Computed values

[optB88-vdW] monoclinic Cu4 Ge1 Mg2 S6 Se2 Si1 (Cm, monoclinic): average electron effective mass = 0.24 m₀
[DFT (r2SCAN)] cubic Ag1 Cs2 F6 Rh1 (Fm3̄m, cubic): average electron effective mass = 0.97 m₀
[MS-PBEl] RbSr2BiO5 (Immm): average electron effective mass = 0.58 m₀
[DFT (PBEsol)] monoclinic Ba5 Bi1 O2 Sb1 (Cm, monoclinic): average electron effective mass = 0.73 m₀